According to r²SCAN+rVV10, the band of the twist of CH2 bonded to C and N (mixed with the rock of CH3 bonded to C; the lower in wavenumber of 2 such; one mode per cell) at the reacting site before the step N-Hf(NH2)(NEtMe)2* + NH3 → N-Hf(NH2)2(NEtMe)* + HNEtMe (earlier: Hf(NEtMe)4 binds at N-H and loses NEtMe as HNEtMe, then NH3 replaces the grafted group's NEtMe with NH2, releasing HNEtMe) on β-Si3N4(0001) with 6.0 NH2/nm² and 6.0 NH/nm² (supercell cross-section 1.5 nm²) has a contribution of the assigned motion to the band of 75 %.

At the B2GP-PLYP-D3(BJ)//ωB97X-D3(BJ) level, the gas-phase dissociative electron attachment e⁻ + PdF(hfac) → Pd(hfac)⁻ + F (hfac: hexafluoroacetylacetonato) (remark: not checked against measurements) shows a thermochemical threshold at 0 K of 1.14 eV.

According to optB86b-vdW on r²SCAN geometries, interstitial Sb (Sb(i)) diffusion in WSi2 (I4/mmm, #139) (remark: not checked against measurements; may not be converged with the cell's size) has a solution energy at the highest saddle point, relative to bulk Sb of 11.25 eV.

According to HSE06 on r²SCAN geometries, an In atom (bonded to 6 O; 2.71 Å from the defect) at two interstitial H from a split H2 (charge 0; as one H on metal and a hydroxyl; the metals nearest to either H are Zn at 1.6 Å, Zn at 2.4 Å, In at 2.5 Å, Zn at 2.6 Å and In at 2.7 Å) in amorphous ternary oxide containing indium and zinc in a mole ratio of 2 to 1 (remark: such values missed their lab check, which had only other elements; a learned potential made the glass) has a ¹¹⁵In nuclear quadrupole coupling constant (C_Q) of -214 MHz.

According to ωB97M-V/SMD//B3LYP-D4, W–O bond cleavage in WO2(OH)-OWO2OH (WO3 cluster model) by HO2⁻ in aqueous solution with the anion's O–O bond left intact (3 additional explicit water molecules, 1 M etchant, pathway in which the metal first binds the incoming group) (remark: this method missed its lab check; the change with temperature is unreliable; the metal has fewer neighbors than in many solids, so may react far more easily than its film; the metal may hold too few waters; ωB97M-V's barriers on metals are below measured ones; forms with a further bridge, which can be much lower, were left out) has a largest free energy barrier at 80 °C measured from the reactants or any preceding minimum of 47.6 kJ mol⁻¹ and a log₁₀(k_TST/s⁻¹) per bond (80 °C, [etchant] = 1 M) of 5.8.

At the r²SCAN ΔSCF on HSE06 geometries level, an N atom (bonded to 1 Si at 1.80 Å and 3 Ga at 2.00 to 2.02 Å; 3.3 Å from the defect's centre; 0.5 Å into the Al0.25Ga0.75N from the interface at the N face (000-1) of Al0.25Ga0.75N) at an N dangling bond (backed by two Al and one Ga) with O in place of the N (charge 0; 1.0 Å into the Al0.25Ga0.75N from the interface at the N face (000-1) of Al0.25Ga0.75N) in a stack of SiO2 on the polar faces of Al0.25Ga0.75N (remark: atoms' shifts narrowly missed their lab check; one small model of the interface) shows a N 1s chemical shift relative to the same atom in the absence of the defect of 0.13 eV.

At the r²SCAN on HSE06 geometries level, a pair made of vanadium at the Si position and a C vacancy defect in 4H-SiC (P6_3mc, #186) (4H polytype, charge -2, spin 1/2, on the hexagonal site of C and the quasi-cubic site of Si, about Cs symmetry, nucleus: C with 3 Si at 1.84 to 1.86 Å and 1 V at 2.26 Å, 2.26 Å from the atom with the most spin) shows a spin-up minus spin-down electron count in the atom's Voronoi cell of 0.006 electrons.

At the r²SCAN+rVV10 level, the band of the skeletal bend at CH bonded to two C and Ru (mixed with the skeletal bend at Ru bonded to five C and three Ru; bend of CH bonded to two C and Ru; the highest in wavenumber of 3 such; 2 modes per cell) at the reacting site after the step RuCp2 → Ru(C5H5)* + C5H5* on clean (0001) surface of ruthenium (supercell cross-section 1.0 nm²) (remark: not checked against measurements; the product may have lower forms) shows an infrared intensity per cell for polarization perpendicular to the surface of 0.1 km/mol.

According to HSE06, Mg on B's site next to a vacancy of N in BN (F-43m) (charge -1, spin 1/2, about Cs symmetry, nucleus: Mg with 3 N at 1.93 to 1.95 Å, part of the defect, 2.28 Å from the atom with the most spin) (remark: the isotropic part lacks core polarization) has a principal value of A(²⁵Mg) with the lowest magnitude of 3.87 MHz, an intermediate-magnitude principal value of the ²⁵Mg hyperfine tensor of 4.02 MHz and a magnesium-25 hyperfine interaction along the principal axis of strongest coupling of -5.27 MHz.

According to r2SCAN, P at the coincidence interface of Mo(110) with N-terminated wurtzite AlN(000-1) (substituting on the most open Mo site, one solute atom per 0.84 nm², matched at 6:5 surface cells, rotated by 19.5°, AlN strained by 1.4% and -0.6%) (remark: not checked against measurements; an idealized interface, with no sites tried inside the AlN) has an energy change on moving the solute from a substitutional site in bulk Mo to the segregation site of 0.10 eV.

According to r²SCAN+rVV10, the reaction InCH3(g) → InCH3* (adsorption of a growth species) on Al-adatom-stabilized clean AlN(000-1)-(2×2) surface (periodic surface cell, 1.00 nm²) (remark: not checked against measurements; the molecule splits as it adsorbs) has an energy of adsorption (negative when energetically favourable) of -3.86 eV.

According to r2SCAN, an O atom (bonded to 1 In and 2 Ga; 2.34 Å from the defect) at an O vacancy holding two H (charge +2; as one H on metal and a hydroxyl; the missing O was bonded to 1 In and 2 Ga; nearest metals Ga at 1.9 Å, In at 2.2 Å, Ga at 2.5 Å, Ga at 2.8 Å and Ga at 3.6 Å) in amorphous In-Ga oxide (In:Ga = 1:2) (remark: such values missed their lab check; a learned potential made the glass) has a C_Q(¹⁷O) of 5.59 MHz and a quadrupolar asymmetry parameter ηQ of 0.79.